Calculated properties

## adsorbate-free Co(0001), surface Co atom (bonded to 9 Co, and to W of the adsorbate; level with the adsorbate-free surface's top heavy atom) beside the adsorbed product of the step WF5* → WF4* + F* (earlier: WF6 dissociates at its bond to F), surface concentration Γ = 1.19 nm⁻²
PBEsol ΔSCF on r²SCAN+rVV10 geometries results
remark: its lab check passed, but had no case like this; its calibration, in a metal, may not carry over; the product may have lower forms; about the mean of a spin-split line
binding energy of the Co 2p3/2 photoemission line (zero at the Fermi level, calibrated using one measured line): 778.75 eV